We ran HSE06+D3 on C6H8P2 (P21/c) and found that its mean distance from the P site to its 2 nearest neighbours is 1.798 Å.